crystal  system  theory  remark  Franck–Condon level for the +1 → 0 charge change, measured up from the VBM of monolayer MoS$_{2}$ [eV]  energy gained by relaxing the defect in charge state 0 from the geometry of charge state +1 [eV]  Franck–Condon level for the 0 → +1 charge change, measured up from the VBM of monolayer MoS$_{2}$ [eV]  energy gained by relaxing the defect in charge state +1 from the geometry of charge state 0 [eV]  configuration coordinate displacement ΔQ for the +1/0 transition [amu^½ Å]
S_O defect near the amorphous HfO$_{2}$/1L MoS$_{2}$ interface  a-HfO$_{2}$ side, 1.4 Å from interface 2, site with 4 Hf nearest neighbors  HSE06+D3(BJ)  one site in one model; a metastable level; includes a wider rearrangement of the stack; this method missed its lab check; includes rebonding  2.20  1.20  0.07  0.93  7.3